HSE06 run on tetragonal SnGe2O6 in P42/mnm finished: E_form = -1.66 eV atom⁻¹
r2SCAN run on rhombohedral Sc4BS3 in R-3m finished: E_form = -1.68 eV atom⁻¹
r2SCAN run on tetragonal Ti3Zn2Al2 in I4/mmm finished: E_form = -0.35 eV atom⁻¹
HSE06+D3 run on Cd2TeS in R3m finished: E_form = -0.56 eV atom⁻¹
r2SCAN run on chalcopyrite cadmium silicon diarsenide in I-42d finished: E_form = -0.20 eV atom⁻¹; vs lab value: formation enthalpy -74.5 kJ/mol
HSEsol run on orthorhombic Rb4SnO3 in Pbca finished: E_form = -1.30 eV atom⁻¹
r2SCAN run on orthorhombic Pt2NiGe in Fmmm finished: E_form = -0.32 eV atom⁻¹
r2SCAN+rVV10 run on tetragonal GdMnSi in P4/nmm finished: E_form = -0.67 eV atom⁻¹
r2SCANh run on Li3SbO4 in P2/c finished: E_form = -2.03 eV atom⁻¹
r2SCAN run on cubic Cr4SnSe8 in F-43m finished: E_form = -0.74 eV atom⁻¹
r2SCAN run on orthorhombic Mg3Pd4Au in Pmmm finished: E_form = -0.64 eV atom⁻¹
r2SCAN+rVV10 run on trigonal MgHgSeS in P3m1 finished: E_form = -0.88 eV atom⁻¹
r2SCAN run on orthorhombic ordered CdSe0.25S0.75 in Pmn21 finished: E_form = -0.80 eV atom⁻¹
r2SCAN run on trigonal Hf3TaAl2C2 in P3m1 finished: E_form = -0.72 eV atom⁻¹
r2SCAN run on rhombohedral Li2Th2Zn15 in R-3m finished: E_form = -0.28 eV atom⁻¹
r2SCAN run on tetragonal In11Se16 in P-4m2 finished: E_form = -0.67 eV atom⁻¹